Computed values

ωB97M-V with measured sublimation enthalpies and rev-vdW-DF2's formation energy of the solid predicts that the reaction 2 NiCp(NO)(g) + 10 Al(CH3)2Cl(g) → Ni2Al3(s) + 2 AlCp(g) + 5 Al(CH3)Cl2(g) + 2 HCN(g) + 2 CO(g) + 5 H2(g) + 11 CH3(g) (remark: this method missed its lab check) has a ΔH_rxn(298 K) of 17.06 eV.